DFT results

At the SCAN level, tetragonal Ba4H4IBr3 (I4mm) shows a mean electron effective mass of 0.52 electron masses. According to LDA, orthorhombic ordered Zn0.2Cd0.8Se0.2Te0.8 (Imm2) has a mean electron effective mass of 0.04 electron masses. At the HSE06+D3(BJ) level, tetragonal La3YO4Br2I2 (I4mm) shows a mean electron effective mass of 0.54 electron masses. At the r²SCAN level, rhombohedral RbZn2BO3Cl2 (R32) shows a mean electron effective mass of 0.49 electron masses. According to BEEF-vdW, rhombohedral CaBi2S4 (R-3m) has a mean electron effective mass of 0.31 electron masses. According to AM05, In2SiGeO7 (P21) has a mean electron effective mass of 0.30 electron masses. According to HLE17, cubic RbNaS (F-43m) has a mean electron effective mass of 0.41 electron masses. At the PBEsol level, RbAgAu2Se2 (C2/m) shows a mean electron effective mass of 0.33 electron masses. According to r²SCAN, monoclinic Sr5CaO6 (C2/m) (remark: doubtful) has a mean electron effective mass of 0.52 electron masses. At the HSE06 level, monoclinic Zn2SnTe3Se (Cm) (remark: doubtful) shows a mean electron effective mass of 0.21 electron masses. According to r²SCAN, orthorhombic ScAl4P3Se3 (Pmm2) has a mean electron effective mass of 0.62 electron masses. At the HSE06 level, monoclinic Cd3HgZn2Se6 (Cm) shows a mean electron effective mass of 0.10 electron masses. According to r²SCAN+D3(BJ), monoclinic Rb2Ag2ThO4 (C2/m) has a mean electron effective mass of 0.60 electron masses. According to PBEsol, triclinic CsYIn2I2Br4 (P1) has a mean electron effective mass of 0.53 electron masses. According to AM05, Ba4Hf3SnO12 (P4/mmm) has a mean electron effective mass of 0.58 electron masses. According to GLLB-SC, monoclinic Zn3PCl2I (Pm) has a mean electron effective mass of 0.28 electron masses. According to SCAN+rVV10, monoclinic In2ZrF6 (C2/m) has a mean electron effective mass of 2.17 electron masses. According to LDA+SOC, BaSrCl4 (P4/mmm) (1 + 1 superlattice) has a mean electron effective mass of 0.45 electron masses. At the BEEF-vdW level, triclinic K6B2As3P (P1) shows a mean electron effective mass of 0.52 electron masses. At the WC level, orthorhombic YSc2InN4 (Pmmm) shows a mean electron effective mass of 0.27 electron masses. At the mBJ level, rhombohedral LiHgSeI (R3m) shows a mean electron effective mass of 0.11 electron masses. At the LDA level, triclinic ordered CuAlTeSe0.5S0.5 (P1) shows a mean electron effective mass of 0.13 electron masses. According to mTASK, triclinic PdPtSn2S8 (P-1) has a mean electron effective mass of 0.70 electron masses. According to r²SCAN, Cs2SI3ClBr2 (Fmm2) has a mean electron effective mass of 0.38 electron masses. At the PBEsol level, CaMg2S3 (P-3m1) shows a mean electron effective mass of 0.47 electron masses. According to r²SCAN, Ba2ZnO2BrCl (Cm) has a mean electron effective mass of 0.44 electron masses. According to LDA, Sc2S2Te (P-3m1) has a mean electron effective mass of 0.79 electron masses. According to PBEsol, monoclinic MgAsSe2Br (C2/m) has a mean electron effective mass of 0.28 electron masses. At the r²SCAN+D3(BJ) level, monoclinic ordered In0.5Ga0.5P0.25Sb0.75 (Cm) shows a mean electron effective mass of 0.03 electron masses. According to r²SCAN+D3(BJ), orthorhombic B4Se4Cl3F (Amm2) has a mean electron effective mass of 0.66 electron masses. At the PBEsol level, NaBeP (P4/nmm) (remark: doubtful) shows a mean electron effective mass of 0.42 electron masses. At the LDA level, tetragonal KSr2SbO (P4/mmm) shows a mean electron effective mass of 0.13 electron masses.